DFT results

Calculations on orthorhombic CdZrO₃ in Pnma, no. 62 with PBEsol yield a bulk elastic modulus of 179 GPa.

With SevenNet-0 (machine-learned potential), we obtain for a sheet of Bi2Sb2STe5 a ΔEf of -0.23 eV atom⁻¹.

Calculations on FeAg3F7 in Cmmm with SCAN+rVV10 yield a density of states N(E) averaged over approximately EF ± 0.4 eV of 0.341 states/eV per atom, a spin polarization ratio near the Fermi energy of 59.54 % and a largest single-site spin moment (m_max) of 4.254 μB.

With r²SCAN, we obtain for orthorhombic NbRuMo₄ in Cmmm, no. 65 a density of states N(E) averaged over approximately EF ± 0.2 eV of 0.845 states/eV per atom, a Voigt–Reuss–Hill shear modulus of 107.3 GPa, a Young's modulus (Voigt–Reuss–Hill average) of 282.9 GPa, a Voigt-Reuss-Hill Poisson ratio ν_VRH of 0.318, an aggregate compressional wave velocity VP of 6.275 km/s and an isotropic aggregate VS of 3.242 km/s.